Computed values

LaRhGe₂ (Immm, orthorhombic) / r²SCAN / interband ε2 at 0.5 eV: 45 / interband ε2 at 0.75 eV: 36 / interband ε2 at 1 eV: 28 / interband ε2 at 1.25 eV: 22 / interband ε2 at 1.5 eV: 20 / interband ε2 at 2 eV: 17
As₂P (C2/m, monoclinic) / r2SCAN+rVV10 / me*: 0.35 mₑ
Li₅Ni₃N₃ (P6̄2m, hexagonal) / r²SCAN / ρλ along the worst axis: 213 ×10⁻¹⁶ Ω m²
Y2Ir3AuGa4 (P-4m2) / r²SCAN / V/N: 18.2 Å³/atom
MnGaSi (I4/mmm) / r²SCAN / unscreened Drude plasma frequency ħω_p: 3.18 eV / minimum principal-axis bare plasma energy ħω_p,min: 1.42 eV / lowest volume plasmon energy Ep: 20.02 eV / fraction of incident sunlight absorbed by an opaque specimen: 58 % / daylight transmission at 10 nm thickness: 33 % / bandwidth of hyperbolic dispersion: 0.00 eV
chalcopyrite TlCuSe₂ / r²SCAN / R(450 nm): 26 % / R(550 nm): 30 % / R(633 nm): 35 % / R(650 nm): 35 %
K₂TlCuCl₅ (P4/mmm, tetragonal) / r2SCAN+U+rVV10 / density of states at the Fermi level with spin-orbit coupling: 0.25 per eV per atom
MoAs₂S (C2/m, monoclinic) / r²SCAN / mean Bader basin volume V_Bader of Mo: 13.2 Å3 / mean Bader basin volume V_Bader of As: 22.9 Å3 / mean Bader basin volume V_Bader of S: 21.5 Å3